r2SCAN+rVV10 gives 3-atom iridium nucleus on α-cristobalite SiO2(101) bearing 4.9 single (non-geminal) silanols per nm² (lowest form found, unreacted with the surface) (remark: this method missed its lab check; rests on an intact structure that is metastable against reacting with the surface) an energy per atom relative to the bulk metal of 4.10 eV and a binding energy per atom against free atoms (positive if bound) of 3.48 eV.
PBEsol predicts that the clean Ti-terminated TiN(111) surface with an adsorbed Ir_6 cluster (lowest form found, unreacted with the surface) (remark: the same calculation in r2SCAN+rVV10 missed its lab check; a larger cell may hold a lower, longer shape; the slab's magnetism may be an artefact) has an energy per atom relative to the bulk metal of -0.33 eV, a binding energy per atom against free atoms (positive if bound) of 8.71 eV, an energy to split into adsorbed clusters of 4 and 2 atoms of 0.13 eV and an energy to split into adsorbed clusters of 3 and 3 atoms of 0.03 eV.
r2SCAN+rVV10 predicts that a 4-atom Mo cluster adsorbed on Si(111) whose top Si atoms each carry one CH3 (lowest form found, unreacted with the surface) (remark: this method missed its lab check; rests on an intact structure that is metastable against reacting with the surface) has an energy per atom relative to the bulk metal of 3.85 eV, a binding energy per atom against free atoms (positive if bound) of 2.14 eV and an energy to split into adsorbed clusters of 2 and 2 atoms of 2.63 eV.